YRu3AlSi (P-6m2), Lu substituting for Y, 1 in 6; DFT (PBE); density of states within about 0.4 eV of the Fermi level: 0.928 states/eV per atom